Calculated properties

crystal, system, theory, remark, net W growth per cycle (300 °C) [atoms/nm²]
thermal ALD of W on W(110) using W(CO)6 and N2O, "doses: 10 Pa for 2 s then 100 Pa for 10 s, with 5 s purges", a mean-field microkinetic model on rev-vdW-DF2 (worse than guessing on published processes), "this model missed its lab check; the model has no sink for the precursor's carbon, so any that stays limits growth; saturation is unsure, as dense layers rebuild the surface; self-limited growth", 1.1